Simulation summary

the gas-phase reaction [YI3]2 → 2 YI3 / a collision-limit estimate on ωB97M(2)//PBE0-D3(BJ) (remark: not checked against measurements) / log10 of an upper bound on the high-pressure rate constant in s⁻¹ (200 °C): -3.8 / log10 of an upper bound on the high-pressure rate constant in s⁻¹ (300 °C): 0.2 / log10 of an upper bound on the high-pressure rate constant in s⁻¹ (400 °C): 3.0
InGaZnO4 (P2/m), Sn on In's site next to a vacancy of Ga, Ga and Zn ordered in rows, charge -1, spin 1/2, on the In site with 6 O at a mean 2.19 Å, about C1 symmetry, nucleus: Ga with 5 O at 1.81 to 2.14 Å, 2.14 Å from the atom with the most spin / DD-PBE0 on HSE06 geometries (remark: the isotropic part lacks core polarization) / isotropic ⁶⁹Ga hyperfine coupling a: -52.9 MHz / axial ⁶⁹Ga hyperfine coupling b (A∥ = a + 2b): -0.80 MHz